Simulation summary

crystal  system  functional  remark  result
thermal ALD of Ni2Si on Ni-terminated δ-Ni2Si(100) (axes b < a < c) from Ni(tmeda)Cl2, then SiH3CH3  doses: 10 Pa for 2 s then 100 Pa for 10 s, with 5 s purges, tmeda: tetramethylethylenediamine  a mean-field microkinetic model on rev-vdW-DF2 (worse than guessing on published processes)  this model missed its lab check; growth from the precursor alone may be false; the model has no sink for the precursor's carbon, so any that stays limits growth; some by-products' volatility is assumed; saturation is unsure, as dense layers rebuild the surface; by-products leave only because the model's crowding weakens their binding; unlimited, CVD-like growth from an endless supply of gas, off the film's composition, with solid C favoured; the amount may depend on the film's assumed reach  net Ni deposition per ALD cycle at 400 °C 45 atoms/nm²; net Si deposition per ALD cycle at 400 °C 91 atoms/nm²
thermal ALD of NiSi2 on Si-terminated NiSi2(111) from Ni(dmap)2, then SiH3Cl  doses: 10 Pa for 2 s then 100 Pa for 10 s, with 5 s purges, dmap: 1-dimethylamino-2-propoxide  a mean-field microkinetic model on rev-vdW-DF2 (worse than guessing on published processes)  this model missed its lab check; growth from the precursor alone may be false; the model has no sink for the precursor's carbon, so any that stays limits growth; saturation is unsure, as dense layers rebuild the surface; no growth of NiSi2, with solid SiO2 favoured; that may be false, as this functional puts deposition too far uphill; not yet steady  net Ni deposition per ALD cycle at 100 °C 0.00 atoms/nm²; net Si deposition per ALD cycle at 100 °C 0.00 atoms/nm²
Ni/Si-terminated NiSi(111) surface dosed with Ni(acac)2 and then Si$_3$H$_8$ during thermal ALD of NiSi  doses: 10 Pa for 2 s then 100 Pa for 10 s, with 5 s purges, acac: acetylacetonate  a mean-field microkinetic model on r2SCAN+rVV10//rev-vdW-DF2 (worse than guessing on published processes)  this model missed its lab check; growth from the precursor alone may be false; the model has no sink for the precursor's carbon, so any that stays limits growth; saturation is unsure, as dense layers rebuild the surface; no growth of NiSi, with solid SiO2 favoured; that may be false, as this functional puts deposition too far uphill  net Ni deposition per ALD cycle at 100 °C 0.00 atoms/nm²; net Si deposition per ALD cycle at 100 °C 0.00 atoms/nm²; net Ni deposition per ALD cycle at 200 °C 0.00 atoms/nm²; net Si deposition per ALD cycle at 200 °C 0.00 atoms/nm²